Computed values

double perovskite Ba2MgWO6 (space group Fm-3m) | HSE06 | calculated band gap 4.42 eV
HfZrFe4Si2 (space group P4/mmm) | HSE06 | calculated band gap 2.06 eV
HgZn6O7 (space group P63) | HSE06 | calculated band gap 1.71 eV
Pt2Se3 (space group R-3m, rhombohedral) | r²SCAN+rVV10 | calculated band gap 0.00 eV